compound & space group & method & remark & mean electron effective mass [electron masses] \\
\hline
Pb$_{2}$BeMgP$_{4}$ & I$\bar{4}$ & r²SCAN & doubtful & 0.22 \\